Q: What does HSE06 ΔSCF on r2SCAN+rVV10 geometries give for a surface Zr atom (bonded to 6 O; 1.3 Å below the adsorbate-free surface's top heavy atom) beside the adsorbed product of the step OH* + aniline → NHPh* + H2O on hydroxylated monoclinic ZrO2(-111), with 4.5 bridging OH per nm² (coverage 0.75 per nm²) (remark: its lab check passed, but had no case like this; its calibration, in a metal, may not carry over; the product may have lower forms; less sure for a transition metal in a compound)?
A: The zirconium 3d5/2 ionisation energy referred to the adsorbate-free surface's vacuum level after calibration against a single measured line is 186.55 eV.